Simulation summary

- triclinic ZnCd₃Ga₂N₂O₄ (P1): HSE06 energy of mixing from Zn2GaNO2 and Cd2GaNO2 in the Cmc21 structure 8.922 meV/atom